Computed values

Formula; Symmetry; Case; Functional; Remark; Result
gas-phase dissociative ionization e⁻ + Te(NHMe)2 → Te(NHMe)⁺ + NHMe + 2 e⁻; -; -; CCSD(T)//ωB97X-D3(BJ); "not checked against measurements; a ground state's spin is unsure"; thermochemical threshold at 0 K 9.76 eV
(0001) face of bare cobalt; -; ordered monolayer of the phosphonic acid C6H7O3P (R-PO(OH)2 → RPO3* + H2, R = phenyl); BEEF-vdW on rev-vdW-DF2 geometries; this kind of calculation missed its lab check; most favourable monolayer density in terms of energy per molecule (of 3.17, 3.81 and 4.76) 4.76 molecules/nm²
a-Si3N4 with an areal density of 4.3 per nm² for NH2 and 4.3 per nm² for NH; -; "reaction [C2H3O2]* + Mo(C6H6)2 → [C2H3O2]Mo(C6H6)* + C6H6 at a full inhibitor layer of acetic acid (bound by AcOH + NH2* → C2H3O2* + NH3; 4.3 per nm²), less one molecule per cell,, supercell area of 1.16 nm²"; HSE06-D3(BJ)//r²SCAN+rVV10; "not checked against measurements; from a constrained structure, not a true saddle; its edge-sharing tetrahedra may be unusually reactive; one patch of a glass that a learned potential made; the slab has a lower form; the true top may be higher"; activation barrier from the adsorbed state 0.75 eV
amorphous In-Ga-Zn-O (In:Ga:Zn = 1:2:1); -; "O atom (bonded to 1 In and 2 Ga; to 2 In and 2 Ga without the defect; 3.24 Å from the defect) at an O vacancy holding one H (charge +1; as H on metal; the missing O was bonded to 2 In and 1 Ga; nearest metals In at 2.0 Å, In at 2.1 Å, Ga at 3.0 Å, In at 3.3 Å and Zn at 3.3 Å)"; HSE06 on r²SCAN geometries; "such values missed their lab check; a learned potential made the glass; the sign means little, as η is near 1"; ¹⁷O NMR quadrupolar coupling parameter C_Q 2.79 MHz
a-Ga2O3; -; "O atom (of a hydroxyl; neighbours Ga at 1.95 Å (which has 5 O), Ga at 1.96 Å (5 O); H at 0.975 Å; 0.98 Å from the defect) at interstitial H (charge +1; as a hydroxyl; nearest metals Ga at 2.3 Å, Ga at 2.4 Å, Ga at 2.5 Å, Ga at 2.7 Å and Ga at 3.1 Å)"; r2SCAN; "such values missed their lab check; a learned potential made the glass"; "¹⁷O NMR quadrupolar coupling parameter C_Q -5.70 MHz; asymmetry η_Q of the quadrupole coupling tensor 0.79"
gas-phase dissociative ionization e⁻ + FeCp → Fe + Cp⁺ + 2 e⁻; -; -; r²SCAN-D4//ωB97X-D3(BJ); "not checked against measurements; a ground state's spin is unsure"; thermochemical threshold at 0 K 11.09 eV
gaseous MnI3; -; name: manganese triiodide; ωB97M-V//ωB97X-D3(BJ); "not checked against measurements; spin-contaminated"; "IE_ad (rearranged cation structure) 8.56 eV; adiabatic electron affinity EA_ad 4.59 eV"
the reaction Mo(PF2)2(PF3)* → Mo(PF2)(PF3)* + PF2* on Mo(110); -; -; harmonic transition-state theory on rev-vdW-DF2; "this method missed its lab check on barriers; further bonds break past the saddle"; log10 of the site-normalized backward rate constant in s⁻¹ at unit coverages, 300 °C 6.3
an isolated pair of neutral O and Ni atoms; -; lowest electronic state found, head-on collision, by centre-of-mass energy; scalar-relativistic MP2; not checked against measurements; "classical turning point at 1000 eV 0.3828 Å; classical turning point at 3000 eV 0.2392 Å"
(101) face of alpha-cristobalite SiO2 carrying 4.9 hydroxyls per square nanometre as single silanols; -; "F atom (in F4P; bonded to P; F-P 1.60 Å; one of 2 alike) of reacted PF5 (split into F4HOP (with OH from the slab, with no bond to the surface) and F (on Si)), adsorbed at an areal density of 0.61/nm²"; r²SCAN ΔSCF on r²SCAN+rVV10 geometries; "not checked against measurements; other products may be lower"; "F 1s CLS w.r.t. site-averaged P-bound F in PF5(g) -2.22 eV; initial-state part of the F 1s shift (relative to F bonded to P in gaseous PF5, the mean over its unlike such atoms) -1.48 eV; final-state (screening) part of the F 1s shift (relative to F bonded to P in gaseous PF5, the mean over its unlike such atoms) -0.74 eV"
cyclo[CH(SiI3)CHCHCHCH] adsorbed on Ni/Si-terminated NiSi(010) (axes b < a < c); -; -; rev-vdW-DF2; -; "vibrational zero-point energy change accompanying adsorption 0 eV; sum of net atomic Bader charges over the adsorbate -1.27 e; ΔWF on adsorption, 1.16 nm² per adsorbate -0.59 eV; wavenumber of the stiffest harmonic adsorbate mode 3102 cm-1"
vacuum-separated HfO2 (-111) slab containing 5 cation layers and constructed from the monoclinic structure (space group P21/c); -; adsorbate density 4 HF/44 Å² on each face; r²SCAN+rVV10; not checked against measurements; "average metal–oxygen bond distance for surface O bonded to 3 cations 2.09 Å; Bader partial charge averaged over surface oxygen atoms bridging 3 cations -1.29 e; average metal–oxygen bond distance for surface O bonded to 4 cations 2.17 Å; Bader partial charge averaged over surface oxygen atoms bridging 4 cations -1.33 e; ⟨d_M–H2O⟩ for 1-coordinate surface H2O 2.29 Å; ⟨q_Bader⟩ of μ_1-H2O at the surface 0.05 e"
a-InZnO (In:Zn = 1:3); -; "O atom (bonded to 1 In and 3 Zn; 3.53 Å from the defect) at interstitial H (charge +1; as a hydroxyl; nearest metals Zn at 2.1 Å, Zn at 2.4 Å, In at 2.6 Å, In at 2.7 Å and Zn at 2.7 Å)"; r2SCAN; "not checked against measurements; a learned potential made the glass; includes a lasting rearrangement of the glass; without the cell's charged background, about 0.2 eV higher per unit of positive charge; with the core hole its sign may differ"; "O 1s binding energy shift in the initial-state approximation, relative to the O mean in the pristine film -0.06 eV; O 1s binding energy shift in the initial-state approximation, relative to the same atom without the defect 0.16 eV"
clean monoclinic ZrO2(-111); -; ordered monolayer of the phosphonic acid C10H6F17O3P (R-PO(OH)2 → RPO3H* + H*, R = 1H,1H,2H,2H-perfluorodecyl, H* on a surface anion), 2.25 molecules/nm², 1 per cell; rev-vdW-DF2; "this kind of calculation missed its lab check; protons moved, so the layer isn't quite the equation's product"; film thickness from the topmost atom of the uncoated substrate to the topmost atom of the monolayer, ignoring hydrogen 10.3 Å
substitutional As atom in the top layer of Cu(110); -; -; r²SCAN+rVV10 on rescaled rev-vdW-DF2 geometries; the same calculation in rev-vdW-DF2 missed its lab check on pure metals; "energy change on replacing one copper atom with arsenic drawn from gaseous AsH3 less 3/2 H2, the removed atom going to solid copper -1.89 eV; solute segregation energy (zero at the corresponding site 3.7 Å deep, negative where this site is more stable) -1.58 eV"
tBuOH adsorbed on Ru(0001), with a quarter layer of O in hcp hollows (2×2); -; coverage 0.99 per nm², intact; vdW-DF2; not checked against measurements; adsorption energy E_ads (negative = exothermic) -0.93 eV
organosilicate glass (SiCOH) with two methyl groups to three Si (modelled as Si27C18O45H54); -; one HCl molecule, at one cell's bottleneck, centred 2.34 Å from the nearest atom of the undisturbed glass, closest contact H to H 1.97 Å; transition-state theory on r²SCAN+rVV10; "not checked against measurements; the glass is a bond-switching model; may hold only below about 10^5 Pa; one of the path's saddles is unconfirmed, so the barrier may be too low; a lower path may be missing; the top is approximate, as no saddle converged; uncertain by an order of magnitude or more; a real film may be far more permeable"; log10 P at 25 °C for that cell (dilute-gas permeability P in mol/(m·s·Pa)) -13.5
gaseous Ga(Me-amd); -; name: (N,N'-dimethylacetamidinato)gallium; r²SCAN-D4//ωB97X-D3(BJ); "not checked against measurements; the ion is at best metastable; a dipole-bound anion wouldn't show in this basis"; adiabatic EA with rearrangement of the anion -0.08 eV
reduced-density amorphous InGaZnO4 (ρ = 5.24 g cm⁻³); -; "O atom (neighbours Ga at 1.91 Å (which has 3 O), Zn at 1.93 Å (4 O), Zn at 2.02 Å (3 O), Zn at 2.09 Å (4 O); 2.68 Å from the defect) at an O vacancy holding one H (charge -1; as H on metal; the missing O was bonded to 1 In, 1 Ga and 1 Zn; nearest metals In at 1.5 Å, Ga at 1.7 Å, Zn at 1.9 Å, Zn at 3.4 Å and Zn at 3.4 Å)"; r2SCAN; "not checked against measurements; a learned potential made the glass; metals trap two of the electrons, and in HSE06 such forms are almost never as stable as charge +1; without the cell's charged background, about 0.2 eV higher per unit of positive charge; with the core hole its sign may differ"; "O 1s binding energy shift in the initial-state approximation, relative to the O mean in the pristine film 0.43 eV; O 1s binding energy shift in the initial-state approximation, relative to the same atom without the defect 0.33 eV"
first intermediate (INT1) in the aqueous reaction of H2SO4 with Si(NHSiH3)2(OH)-NHSiH3 (silicon nitride cluster model, Si-N scission); -; "3 further explicit waters, etchant at 1 mol/L, its parts already together, associative path; at this point: adduct"; B3LYP-D4/C-PCM; -; length of the Si–N bond to the leaving group 1.763 Å
bare tungsten(110); -; "reaction MoF6 → MoF5* + F* at a full inhibitor layer of 3-hexyne (bound by hexyne → C6H9* + ½ H2; 3.4 per nm²), supercell area of 1.48 nm²"; optB88-vdW//r²SCAN+rVV10; "not checked against measurements; from a constrained structure, not a true saddle; its electronic state is in doubt"; "TS energy relative to separated reactants -0.66 eV; shift of the transition-state energy by the inhibitor, inhibited less uninhibited surface, each at its best site 2.04 eV"
SiPh(OMe)3 adsorbed on 4H-SiC(0001), with one OH on each top Si atom; -; non-dissociative adsorption, θ = 0.56 nm⁻²; r²SCAN+rVV10; an idealized termination; "shortest O-H···O hydrogen bond length, from surface H to acceptor O 1.98 Å; maximum change in Si–O bond length upon adsorption 0.014 Å"
gas-phase reaction GeMe2(NMe2)2 → GeMe2(NMe2) + NMe2; -; -; a collision-limit estimate on CCSD(T)//PBE0-D3(BJ); not checked against measurements; "common logarithm of an upper bound on the high-pressure-limit rate constant in s⁻¹ at 200 °C -14.6; common logarithm of an upper bound on the high-pressure-limit rate constant in s⁻¹ at 300 °C -8.5; common logarithm of an upper bound on the high-pressure-limit rate constant in s⁻¹ at 400 °C -4.3"
Au; Fm-3m; 1/6[11-2](111) slip, next to a pre-existing ISF, as in twin formation; LDA on r²SCAN geometries; not checked against measurements; "unstable SFE with respect to the perfect crystal, out-of-plane relaxation only 107 mJ/m²; total fault energy after complete slip with respect to the perfect lattice (normal relaxation only) 33.6 mJ/m²"